First-principles data

intermetallic Sc2RuZn3 (R-3m) by DFT-r2SCAN -> magnetic moment 0.00 μB per atom
scandium niobium oxide ScNbO4 (Cmcm) by DFT-r2SCAN -> magnetic moment 0.00 μB per atom
BiZn2O2(PO4) (Pnma) by r2SCAN+rVV10 -> magnetic moment 0.00 μB per atom
In3AsS3 (Cm) by HSEsol -> magnetic moment 0.00 μB per atom
potassium zinc hydride K2ZnH4 (Pnma) by DFT-r2SCAN -> magnetic moment 0.00 μB per atom
Na2Lu2B2TeO10 (P2_1/c) by DFT-r2SCAN -> magnetic moment 0.00 μB per atom
lithium strontium niobium oxide Li2Sr2Nb3O10 (I4/mmm) by r2SCAN+rVV10 -> magnetic moment 0.00 μB per atom
magnesium mercury selenide Mg2HgSe3 (Cc) by DFT-r2SCAN -> magnetic moment 0.00 μB per atom
Cd3Se2S (Cc) by r2SCAN+rVV10 -> magnetic moment 0.00 μB per atom
intermetallic ScPd3Sn (Cmcm) by DFT-r2SCAN -> magnetic moment 0.00 μB per atom
titanium molybdenum arsenide TiMoAs2 (P2_1/m) by DFT-r2SCAN -> magnetic moment 0.00 μB per atom
Tl4ThSe4 (C2/m) by HSE06+D3 -> magnetic moment 0.00 μB per atom
CeGeSi (I4_1md) by DFT-r2SCAN (remark: the magnetic order is undecided) -> magnetic moment 0.00 μB per atom
potassium sodium vanadium oxide KNa2VO4 (I-42m) by r2SCAN+rVV10 -> magnetic moment 0.00 μB per atom
iridium zirconium silicide Ir2ZrSi (Cmcm) by DFT-r2SCAN -> magnetic moment 0.00 μB per atom
potassium mercury fluoride K3Hg4F12 (Im-3) by r2SCAN+rVV10 -> magnetic moment 0.00 μB per atom
bismuth tin selenide Bi2Sn4Se7 (C2/m) by r2SCAN+rVV10 -> magnetic moment 0.00 μB per atom
intermetallic LaMg4Ag2 (P4_2/mnm) by DFT-r2SCAN -> magnetic moment 0.00 μB per atom
zirconium palladium germanide Zr3Pd4Ge4 (Immm) by DFT-r2SCAN -> magnetic moment 0.00 μB per atom
molybdenum nickel silicide Mo12NiSi3 (Pmmm) by DFT-r2SCAN -> magnetic moment 0.00 μB per atom
Sr2CoTeO6 (P21/c) by r2SCAN+U -> magnetic moment 0.00 μB per atom
hexagonal Pd2Ge (P-62m) by DFT-PBEsol -> magnetic moment 0.00 μB per atom
NbIBr3 (Immm) by r2SCAN+rVV10 -> magnetic moment 0.00 μB per atom
Fe7Ga (P4/mmm) by r2SCAN+rVV10 -> magnetic moment 2.23 μB per atom